Q: What does DFT (r2SCAN) give for KNaNb2O6 (space group Pm) (-0.75% biaxial strain in the (001) plane) (remark: doubtful: two programs disagree under PBEsol)?
A: The distance from sodium to the closest atom in its first coordination shell is 2.475 Å and the maximum first-shell bond length around sodium is 3.202 Å.